Simulation summary

According to SevenNet-l3i5 (machine-learned potential), Au substituting for Zn (site 4 of 5) in MgZn5S3Se3 (space group Cm) (1 in 15) has a substitution energy E_sub of 2.00 eV.
According to PBEsol, the (11-20) surface of Ti3CrN4 (space group R-3m) (7.4 Å film) (remark: doubtful) has a theoretical electronic band gap of 0.00 eV.
According to PBEsol, Na2HgSnSe4 (space group #82) has a formation energy of -0.60 eV atom⁻¹.
At the PBEsol+DMFT level, a (110) film of K2CuO2 (about 11 Å thick (on the ordered crystal's own axes), with Hg for the outermost Cu) shows a long-time d-shell moment in the paramagnet (maximum over sites) of 0.827 μB and a largest instantaneous d-electron local moment of 0.979 μB.
According to HSE06, an iridium dopant on a rhodium site in MgZrRh (space group #62) (substitution level 1/8) has a substitution energy E_sub of -0.19 eV.
At the PBEsol level, a (010) film of AcLaS4 (about 8 Å thick (on the ordered crystal's own axes), with Lu for the outermost Ac) shows a theoretical electronic band gap of 1.12 eV.
According to PBEsol, Hg2Zn2S3Te (11-20) (space group #156) (4.0 Å thick film) has a specific surface energy of 0.14 J/m^2.
At the HSE06 level, Li2AgAsSe2S2 (space group #42) shows a theoretical electronic band gap of 2.26 eV.
According to HSE03, InAl2As3 (010) (space group #9) (6.2 Å thick film) has a theoretical electronic band gap of 0.95 eV.
According to HSE06, Sr3Ga2GeSi (space group #5) has an average DOS within approximately ±0.4 eV of the Fermi level of 0.233 states/eV per atom.
At the HSE06 level, CsZnAs (11-20) (space group #187) (8.4 Å thick film) shows a specific surface energy of 0.29 J/m^2.
According to HSE06, the neutral cadmium self-interstitial in Cd3B2O6 (space group #2) (supercell of 44 atoms) has a largest atomic shift in the host crystal of 0.671 Å.
According to PBEsol, InAlBP3 (110) (space group #31) (10.5 Å thick film) has a theoretical electronic band gap of 0.51 eV.
At the PET-OMat-S (machine-learned potential) level, the neutral lead self-interstitial in PbSn4Te5 (space group #12) (30-atom host supercell, chemical potentials taken from the elemental phases) shows a defect formation enthalpy ΔHf of 1.51 eV.
According to HSE06, Cr4Ni (010) (space group #69) (7.7 Å thick film) has an E_vac − EF of 4.78 eV.
According to r2SCAN, a tin dopant on an antimony site in lithium thioantimonate (space group #121) (substitution level 1/8) has a substitution energy E_sub of 0.76 eV.